Simulation summary

formula; symmetry; theory; result
C11H12OS2; P-1; r2SCAN+rVV10; "effective mass of holes at 19° to the b-axis 3.8 m₀; m_h* (26° from a*) 8.4 m₀; m_h* (16° from c*) 34 m₀"
Ag3UI2Br6; #12; r2SCAN+U; "effective hole mass parallel to b 0.80 m₀; m_h* (18° from a*) 1.3 m₀; m_h* (18° from c) 3.5 m₀"